Calculated properties

Q³ α-cristobalite SiO₂(101) surface (4.9 SiOH nm⁻²), band of the bend of OH bonded to Si (mixed with the Si-O stretch of OH bonded to Si; motion of the slab's own bonds; one mode per cell) at the reacting site before the step O-H* + RuCp2 → O-Ru(C5H5)* + CpH, 1.6 nm² cell by GGA-PBEsol (remark: not checked against measurements) → infrared intensity per cell for polarization perpendicular to the surface 11 km/mol
hydroxyl-covered monoclinic ZrO₂(1̄11) with 4.5 bridged OH groups per nm², band of the bend of OH bonded to Hf and two Zr (the lower in wavenumber of 2 such; one mode per cell) at the reacting site before the step O-HfCl3* + H2O → O-HfCl2(OH)* + HCl (earlier: HfCl4 binds at O-H and loses Cl as HCl), 1.3 nm² cell by rev-vdW-DF2 (remark: not checked against measurements) → infrared intensity per cell for polarization perpendicular to the surface 7.7 km/mol